We ran SevenNet-0+D3(BJ) (machine-learned potential) on distrontium diphosphate (Sr2P2O7) (C2/m, monoclinic) and found that its incompressibility is 79 GPa.
We ran rVV10 on ordered ZrSe0.5TeS0.5 (Cm, monoclinic) and found that its incompressibility is 30 GPa.
When Sc3Pt2Ag3 (P-62m, hexagonal) is calculated with MACE-MPA-0 (machine-learned potential), the incompressibility is 80 GPa.
When Ag2TcBr6 (R-3, rhombohedral) is calculated with rVV10, the incompressibility is 27 GPa.
We ran DFT-r2SCAN on ordered Rb2Te0.5S0.5Se2 (Cm, monoclinic) and found that its incompressibility is 15 GPa.
We ran PET-MAD-S 1.6 (machine-learned potential) on AgSbS (Pnma) and found that its incompressibility is 43 GPa.
We ran PET-OMat-S (machine-learned potential) on SrTaIr2Al (I-4m2, tetragonal) and found that its incompressibility is 127 GPa.
We ran DFT-PBEsol on SrRh2Sn2 (I4/mmm) and found that its incompressibility is 87 GPa.
When NbSn2 (Fddd, orthorhombic) is calculated with PET-MAD-S 1.6 (machine-learned potential), the incompressibility is 91 GPa.
When Sr3ScCrO6 (R-3c, rhombohedral) is calculated with DFT-PBEsol (remark: not the ground state), the incompressibility is 123 GPa.
When Fe4Rh5Cu (P4/mmm, tetragonal) is calculated with DFT-PBEsol, the incompressibility is 218 GPa.
When RbAuSeS2 (C2/c, monoclinic) is calculated with PET-MAD-S 1.6+D3(BJ) (machine-learned potential), the incompressibility is 18 GPa.